We ran r2SCAN on Y₅MgAl₃ (space group P6₃/mcm, No. 193) and found that its Y 4d partial density of states at the Fermi level per eV per Y atom is 1.12 and its Al 3p partial density of states at the Fermi level per eV per Al atom is 0.35.
We ran r²SCAN shifted to the HSE06 gap + SOC on RbTlBr₂ (space group P4/mmm, No. 123) and found that its theoretical blueshift of the absorption onset from the bandgap is 0.80 eV, its direct-transition absorption onset at α = 10 × 10⁴ cm⁻¹ is 3.74 eV, its absorption coefficient at 589 nm from direct transitions is 0.00 per μm and its maximum theoretical PV efficiency for a 0.5-micrometer-thick absorber (direct absorption only) is 2.5 %.
When RbAg(NO₃)₂ (space group P2₁/c, No. 14) is calculated with HSE06, the theoretical Eg^dir is 4.33 eV and the theoretical band gap in the presence of spin-orbit coupling is 4.28 eV.
When LaRhTl (space group P6̄2m, No. 189) is calculated with r2SCAN, the V/N is 23.7 Å³/atom.
We ran r²SCAN+rVV10 on Cs₂O (space group P3̄m1, No. 164) and found that its splitting of the top two valence bands is 0.12 eV.
We ran r²SCAN+U on KCuHfF₇ (space group Cmcm, No. 63) and found that its shortest Cu–F distance is 1.86 Å, its shortest Hf–F distance is 2.00 Å and its shortest K–F distance is 2.69 Å.
When Zr₃Fe₂ (space group P4/mmm, No. 123) is calculated with r2SCAN, the V/N is 17.6 Å³/atom.
We ran r2SCAN on Rh₈InSb₂ (space group Immm, No. 71) and found that its formation energy is -0.22 eV/atom.